Cu4Si3Th (space group P4/mmm) | DFT (r2SCAN) | resistivity–mean free path product along the worst axis 27.1 ×10⁻¹⁶ Ω m²
BaSr4Au2 (space group P21/m) | DFT (r2SCAN) | atomic volume 41.3 A^3/atom
SrCaSn2O6 (space group Pmc21) | r2SCAN + spin-orbit coupling | VB spin splitting 0.00 meV | CB spin splitting 0.00 meV
SnTe4Tl2Zn (space group I-42m) | hybrid DFT (HSE06) | calculated Eg^dir 0.86 eV | calculated Eg (with SOC) 0.68 eV | calculated lowest direct bandgap including spin-orbit interaction 0.70 eV
As4Ni7Ti3 (space group C2/m) | DFT (r2SCAN) | Ni–As nearest-neighbor distance 2.28 Å | Ti–Ni nearest-neighbor distance 2.57 Å | Ti–As nearest-neighbor distance 2.67 Å
F4La2Te (space group R-3m) | DFT (r2SCAN) | average QTAIM charge of La 2.21 e | average QTAIM charge of Te -1.18 e | average QTAIM charge of F -0.81 e
AgBi2PdO6 (space group R3) | hybrid DFT (HSE06) | maximum absolute local magnetic moment on O (atomic-sphere integration) 0.17 Bohr magnetons
Ce2KS6 (space group Immm) | r2SCAN+rVV10 | smallest sulfur–sulfur separation d_min 2.08 Å | Ce–S nearest-neighbor distance 2.80 Å | K–S nearest-neighbor distance 3.30 Å